First-principles data

[DFT-PBEsol] ScHf2Ti6N11 [C2/m]: shear elastic modulus = 143 GPa, E = 355 GPa
[DFT-HSE06] ilmenite cadmium metastannate: calculated Eg^dir = 2.91 eV, bandgap calculated with spin–orbit coupling (SOC) = 2.84 eV, ρ = 7.14 g/cm³, formation energy with respect to competing phases = 5 meV atom⁻¹; vs expt.: band gap = 3.07 eV (ilmenite); CdSnO3 (perovskite type, Pnma): density = 7.615 g/cm³ (X-ray cell volume)